formula; space group; case; theory; net magnetization [μ_B/atom]
monoclinic sodium nickel oxide; -; (100) surface plane, 5.0 Å film; LDA; 0.25
NiCu3; P4/mmm; (110) surface plane, 3.5 Å film; HSE; 0.18